Calculated properties

When CaSnNCl (R3m) is calculated with PET-MAD-S 1.6 (machine-learned potential), the frequency of the lowest Γ-point optical mode (negative values denote imaginary frequencies) is 82.73 cm-1. When LiAgGa2 (Fm-3m) is calculated with GGA-PBEsol, the electronic density of states near the Fermi level (within about 0.2 eV) is 0.292 states/eV per atom, the Fermi velocity averaged over the Fermi surface is 11.68 10⁵ m/s, the second-order elastic constant C$_{11}$ is 68.09 GPa, the second-order elastic constant C$_{12}$ is 68.42 GPa and the second-order elastic constant C$_{44}$ is 42.04 GPa. We ran GFN1-xTB (tight binding) on InGa5N6 (Cm) (+2% uniaxial strain along [001]) and found that its strain energy per atom is 2.683 meV per atom and its uniaxial stress (+ tensile, − compressive) is 3.161 GPa. When TaMoN2 (P-6m2) is calculated with GGA-PBE, the cell volume per atom is 10.5 Å³ per atom. We ran vdW-DF-C09 on Zn4GeSi3N8 (P-4) and found that its hole eff. mass (directional harmonic avg.) is 1.273 m₀. We ran PBE+D3(BJ) on Janus SnSSe (No. 156) (+1% biaxial strain in the (0001) plane) and found that its strain along the (0001) plane normal is -1.033 %. We ran PET-MAD-S 1.6+D3(BJ) (machine-learned potential) on bismuth telluride (Bi$_8$Te$_9$) (No. 166) (+0.75% biaxial strain in the (0001) plane) and found that its strain energy per atom is 0.544 meV per atom and its ⟨σ$_∥$⟩ (tension positive) is 0.340 GPa. We ran Stillinger-Weber (force field) on Hg3Zn3S5Se (P3m1) and found that its cell volume per atom is 22.8 Å³ per atom.